When ZrTaGaC (P-6m2, no. 187) is calculated with r2SCAN (remark: metallic, and in good metals electrons carry most of the heat), the B/G is 1.64, the vl is 5.74 km/s, the transverse speed of sound is 3.33 km/s, the average sound velocity is 3.69 km/s, the T_Debye is 442 K and the amorphous limit of the lattice thermal conductivity is 1.1 W m-1 K-1. We ran r2SCAN on CaNi6Ga4 (P-6m2, no. 187) and found that its imaginary part of the interband dielectric function at 3 eV is 9.3 and its imaginary part of the interband dielectric function at 5 eV is 6.9. When FrNa5P2 (Immm, no. 71) is calculated with r2SCAN+rVV10, the ΔHf is -0.40 eV/atom. We ran r2SCAN on Y2Pd3ZnSn4 (P-4m2) and found that its reflectance at a wavelength of 450 nm is 48 %, its reflectance at a wavelength of 550 nm is 51 %, its reflectance at a wavelength of 633 nm is 52 % and its reflectance at a wavelength of 650 nm is 52 %. We ran r2SCAN on SrCu2Si (Pmmn, no. 59) and found that its NN Cu–Cu separation is 2.43 Å, its shortest Cu–Si bond length is 2.45 Å and its shortest Sr–Cu bond length is 3.02 Å. When Na2CrF4 (P21/c, no. 14) is calculated with r2SCAN+U shifted to the HSE06 gap, the index of refraction along b at a wavelength of 589 nm is 1.44, the n(589 nm) at 26° from c is 1.44 and the refractive index at 589 nm in a direction 23° from the a axis is 1.47. When ordered Ag2Te0.5Se0.5 (Amm2, no. 38) is calculated with r2SCAN, the C44 is 12.9 GPa, the C55 is 24.7 GPa and the C66 is 12.1 GPa. When Cu(SO2)2(PF6)2 (Fdd2, no. 43) is calculated with r2SCAN, the ρ is 2.84 g/cm^3.